Task: estimate the r2SCAN+rVV10 result for a C atom (in C8H10O2Ru; bonded to O and Ru; one of 2 alike) of the adsorbed product of the step Ru(dmbd)(CO)3 → Ru(dmbd)(CO)2* + CO (dmbd = 2,3-dimethylbutadiene) on HfO2(-111) (monoclinic, hydroxylated, 2.3 terminal OH nm⁻² + 2.3 bridging OH nm⁻²) (coverage 0.76 per nm²) (remark: the product may have lower forms).
Answer: bond length C-O 1.15 Å, bond length C-Ru 1.88 Å and height above the adsorbate-free surface's top heavy atom 2.7 Å